When cubic BN (F-43m) with O/(O+N) = 1.56% (1.3×10²¹ cm⁻³) (neutral dopants on a regular lattice, r2SCAN cell of the dopant-free crystal, SOC off) is calculated with HSE06 on r2SCAN geometries (remark: not checked against measurements), the spectral weight kept by the unfolded band (at the Fermi surface) is 63 %, the share of the band on O (at the Fermi surface) is 6.8 % and the share of the band on the replaced atom before doping (at the Fermi surface) is 0.6 %.
When InAs (F-43m) with Sn on 6.25% of the As sites (1.1×10²¹ cm⁻³) (periodic array of neutral dopants, at the undoped r2SCAN+rVV10 lattice, no spin-orbit coupling) is calculated with r2SCAN meta-GGA (remark: not checked against measurements), the spectral weight kept by the unfolded band (at the Fermi surface) is 59 %, the share of the band on Sn (at the Fermi surface) is 18 % and the share of the band on the replaced atom before doping (at the Fermi surface) is 4.6 %.
When Pmc21 MgZnO2 doped with 2.6×10^21 cm^-3 Ce on Zn sites (12.5% substitution) (ordered alloy, neutral dopants in a periodic supercell, undoped r2SCAN lattice parameters, without SOC) is calculated with LAK on r2SCAN geometries (remark: not checked against measurements), the spectral weight kept by the unfolded band (at the Fermi surface) is 68 %, the share of the band on Ce (at the Fermi surface) is 27 % and the share of the band on the replaced atom before doping (at the Fermi surface) is 4.0 %.